First-principles data

* Cr3CoAg3O8 (C2/m): r2SCAN maximum spin magnetic moment on a single atom 2.840 μ_B
* CrPS₄ (chromium thiophosphate), atomically thin sheet: PBEsol maximum spin magnetic moment on a single atom 2.760 μ_B
* monoclinic RbK₇Mn₂O₆ (C2/m, #12): PBE+U maximum spin magnetic moment on a single atom 4.430 μ_B
* hexagonal MnP₂O₇ (P6₃/m, #176), spins ferromagnetic: HSE03 maximum spin magnetic moment on a single atom 2.890 μ_B
* CrSBr (chromium sulfide bromide), atomically thin sheet, -1.2% uniaxial strain in its plane, at right angles to a shortest lattice vector: HSE06 maximum spin magnetic moment on a single atom 2.869 μ_B
* monoclinic Sr₂NiP₂O₈ (C2/m, #12): r2SCAN maximum spin magnetic moment on a single atom 1.700 μ_B
* LiNi2P2O8 (P21/c): r2SCAN maximum spin magnetic moment on a single atom 1.490 μ_B
* orthorhombic MnGe₃S₂Se₂ (Imm2, #44), -1.5% biaxial strain in the (001) plane: LDA maximum spin magnetic moment on a single atom 4.690 μ_B
* tetragonal La₂FeAlO₆ (P4/mmm, #123), at 1.5 GPa: RPBE (remark: doubtful) maximum spin magnetic moment on a single atom 2.474 μ_B
* monoclinic MgCrVO₅ (C2/c, #15): PBE+U maximum spin magnetic moment on a single atom 2.000 μ_B
* hexagonal EuScCu₁₂As₇ (P6̄, #174): PBE+U maximum spin magnetic moment on a single atom 6.700 μ_B
* orthorhombic Sr₃Ni₂O₅ (Immm, #71), -1.2% biaxial strain in the (100) plane: PBE+U maximum spin magnetic moment on a single atom 1.118 μ_B
* orthorhombic La₃MnPbO₈ (Cmcm, #63): PBE+U maximum spin magnetic moment on a single atom 1.960 μ_B
* Sr2TiMoO6 (I4/m): PBE (remark: doubtful) maximum spin magnetic moment on a single atom 0.247 μ_B
* monoclinic NaMnTaO₅ (C2/c, #15): PBE+U maximum spin magnetic moment on a single atom 3.020 μ_B
* VCrCl₆, atomically thin sheet, +0.5% uniaxial strain in its plane, at right angles to a shortest lattice vector: r2SCAN maximum spin magnetic moment on a single atom 2.951 μ_B